silicon dangling bond with three oxygen back bonds near the interface between SiO₂ and the polar surfaces of 4H-SiC, 4.6 Å into the amorphous SiO2 from interface 1, the Si face, (0001), of 4H-SiC against SiO2, total charge 0, reaction: Si• + H2S → Si-SH + H / RPBE (remark: one path at one site in one model; not checked against measurements) / relative energy of the initial state (zero: separated neutral dangling bond and H₂S gas molecule) 0.74 eV / E_FS − E(DB⁰) − E(H₂S, gas) 1.19 eV